Calculated properties

HSE06-D3(BJ)//r²SCAN+rVV10 run on (10-14) surface of MgCl2, reaction Mg* + N2H4(g) → Mg(N2H4)* at a top Mg atom (originally bonded to 5 Cl), 1.56 nm² slab cell (remark: not checked against measurements) finished: reaction energy of the ligand's uptake = -1.15 eV